DFT results

tetragonal WSi2 (I4/mmm), osmium impurity atoms dissolved, rich limits set by the pure elements or spontaneous vacancies, ignoring other compounds by PBEsol on r2SCAN geometries (remark: the same calculation in r2SCAN missed its lab check; may not be converged with the cell's size; this route is in doubt) -> W-rich equilibrium activation enthalpy of diffusion via V_W, with its most stable site as the zero of energy 9.71 eV, activation energy for W-vacancy-mediated diffusion at equilibrium under Si-rich conditions, referenced to the most stable site 8.37 eV